Computed values

| compound | space group | system | functional | remark | A_iso(¹⁹³Ir) [MHz] |
|---|---|---|---|---|---|
| tetragonal SrTiO3 | I4/mcm | Ir on Ti's site, charge 0, spin 1/2, about C1 symmetry, nucleus: Ir with 6 O at 1.95 to 2.01 Å, part of the defect and with the most spin | DD-PBE0 on HSE06 geometries | transition-metal guests' couplings missed their lab check; much of the isotropic part may be the PAW potential's error; the PAW potential made test molecules' isotropic parts too large; some of the distortion may be the host's own; the orbital term is left out, and may be large; the isotropic part lacks core polarization | -78.3 |
| wurtzite AlN | P63mc | Ir on Al's site, charge +1, spin 1/2, about C1 symmetry, nucleus: Ir with 4 N at 1.97 to 2.06 Å, part of the defect and with the most spin | PBEsol on HSE06 geometries | transition-metal guests' couplings missed their lab check; much of the isotropic part may be the PAW potential's error; the PAW potential made test molecules' isotropic parts too large; the orbital term is left out, and may be large; the isotropic part lacks core polarization | -29.1 |
| m-zirconia | - | Ir replacing Zr, charge +1, spin 1, about C1 symmetry, nucleus: Ir with 6 O at 1.85 to 2.05 Å, part of the defect and with the most spin | DFT-HSE06 | transition-metal guests' couplings missed their lab check; the ground state is unsure; much of the isotropic part may be the PAW potential's error; the PAW potential made test molecules' isotropic parts too large; the orbital term is left out, and may be large; the isotropic part lacks core polarization; in a test radical the isotropic part was over 25% off the all-electron value | -76.2 |